DFT results

Ta2NbMo2S10 (space group P1, triclinic), Sb_{S} center (site 5 of 10), 1 in 20; MACE-MPA-0 (machine-learned potential) (remark: doubtful: it includes the strain energy of another functional's geometry); substitution energy 1.6 eV
Li2CuSn2, film with its surfaces parallel to the (001) planes, about 10 Å thick, with Zn for the outermost Li; HISS; work function 4.5 eV
BaAg, film with its surfaces parallel to the (010) planes, about 10 Å thick, with Au for the outermost Ag; BEEF-vdW; work function 2.8 eV
CrNi4 (space group I4/m, tetragonal), (100) surface, 8.3 Å film; mBEEF (remark: doubtful: it includes the strain energy of another functional's geometry); surface energy 3.0 J/m²
In2TeS (space group R3m, rhombohedral), two-dimensional structure, 1 layer; TASK (remark: doubtful); ionization potential 5.9 eV
In6GaP4As3 (space group Cm, monoclinic), Li_{i} (q = 0) center, 28-atom cell; HSE06 hybrid DFT; calculated widest gap near the Fermi level 0.874 eV; calculated gap between filled and empty levels 0.000 eV
WTiSn2S8 (space group C2/m, monoclinic), S_{i} (q = 0) center, 24-atom cell; HSE06 hybrid DFT (remark: doubtful: the cell's symmetry or starting geometry may have kept it from a lower structure); density of states within about 0.4 eV of the Fermi level 0.292 states/eV per atom
TiTaB3 (space group Cmcm, orthorhombic), Ta_{Ti} (q = 0) center, 50-atom cell, from the pure elements; r2SCAN meta-GGA; defect formation energy 0.8 eV
MoAl5 (space group P6322, hexagonal), Bi_{Mo} center, 1 in 8; HSE06 hybrid DFT; density of states within about 0.4 eV of the Fermi level 0.254 states/eV per atom
Y3RhAgPdGa3 (space group P-6); optPBE-vdW; energy of formation -0.7 eV per atom
La3SnSb2 (space group Immm), neutral Sn vacancy, 30-atom cell; r2SCAN meta-GGA; mean outward shift of the defect site's first shell of neighbours 0.184 Å; largest shift of a host atom 0.218 Å
La2Pt4NiGa3 (space group P-4m2, tetragonal); DFT (PBEsol); density of states within about 0.4 eV of the Fermi level 0.619 states/eV per atom
WTi2O6 (space group P-31m, trigonal), (10-10) surface, 17.2 Å film; DFT (PBEsol) (remark: doubtful); surface energy 1.4 J/m²
Bi2Sb2STe5, two-dimensional structure; HSE06@PBE; electron affinity 4.3 eV
NbPd14Ag (space group P4/mmm, tetragonal), V_{Pd} (q = 0) center (site 3 of 5), 32-atom cell, from the pure elements; vdW-DF (remark: doubtful: it includes the strain energy of another functional's geometry); defect formation energy 0.9 eV
Ta3Mo2Rh (space group Cmmm, orthorhombic), (010) surface, 13.4 Å film; r2SCAN+SOC; work function 4.8 eV
Ca2IrCuN (space group P4/mmm, tetragonal), Sb_{Ir} center, 1 in 6; r2SCAN meta-GGA; lattice constant a 4.965 Å; lattice constant c 3.864 Å; mean distance from the doped site to its 2 nearest neighbours 2.208 Å; change in volume per atom 2.365 %
VRuRh4 (space group P2/m); MACE-MPA-0 (machine-learned potential); bulk modulus 267 GPa
SrMg2Zn2 (space group I4/mmm); optB88-vdW; density of states within about 0.2 eV of the Fermi level 0.606 states/eV per atom
Ir3Rh5 (space group P4/mmm, tetragonal); r2SCAN meta-GGA; density of states within about 0.2 eV of the Fermi level 1.063 states/eV per atom
TiPd (space group P4/mmm, tetragonal), (110) surface, 15.8 Å film; HSE06 hybrid DFT; work function 4.0 eV
L12 Fe3Ge, Cu_{Ge} center, 1 in 8; r2SCAN+rVV10; substitution energy 0.7 eV
HgPF6Br (space group P1, triclinic), two-dimensional structure, 1 layer; PBEsol+D3 (remark: doubtful); hole mass (harmonic mean over directions) 1.393 m_e
Sc2MnGe2 (space group P4/mbm, tetragonal), (100) surface, 13.0 Å film; r2SCAN meta-GGA (remark: not the ground state); mean distance to the nearest neighbour 2.646 Å; distance between the film's outermost nuclei 12.17 Å; shortest distance between two atoms 2.553 Å